{"formula": "Nb₂Sr₇O₁₂", "sg": "#13", "xc": "MS2", "net magnetic moment [μB per atom]": 0.00}
{"formula": "ZnHf₂N", "sg": "#63", "xc": "r2SCAN", "net magnetic moment [μB per atom]": 0.00}
{"formula": "ScAlO3 perovskite", "sg": "Pnma", "xc": "HSEsol", "net magnetic moment [μB per atom]": 0.00}
{"formula": "cotunnite-type CaF₂", "xc": "r2SCAN", "net magnetic moment [μB per atom]": 0.00}
{"formula": "MnSe₂O₆", "sg": "#14", "xc": "HSE06", "remark": "the magnetic order is undecided", "net magnetic moment [μB per atom]": 0.00}
{"formula": "PbZr₃C₂", "sg": "#194", "xc": "r2SCAN", "net magnetic moment [μB per atom]": 0.00}
{"formula": "Al₇RuNbSi₁₅O₄₈", "sg": "#1", "xc": "r2SCAN+rVV10", "net magnetic moment [μB per atom]": 0.06}
{"formula": "Mg₇Si₂As₂", "sg": "#227", "xc": "r2SCAN+rVV10", "net magnetic moment [μB per atom]": 0.00}
{"formula": "Bi₂PaCa", "sg": "#166", "xc": "r2SCAN", "remark": "the magnetic order is undecided", "net magnetic moment [μB per atom]": 0.00}
{"formula": "BiInCa₄", "sg": "#26", "xc": "r2SCAN+rVV10", "net magnetic moment [μB per atom]": 0.00}
{"formula": "Al₇Pd₁₆Ce₆", "sg": "#107", "xc": "r2SCAN", "net magnetic moment [μB per atom]": 0.10}
{"formula": "Mg11BeSi12As24", "sg": "P1", "xc": "r2SCANh", "net magnetic moment [μB per atom]": 0.00}